Calculated properties

DFT-r2SCAN run on Zr6IrGe2 in P-62m finished: average QTAIM atomic volume of Zr = 17.0 Å³, average QTAIM atomic volume of Ir = 28.0 Å³, average QTAIM atomic volume of Ge = 26.0 Å³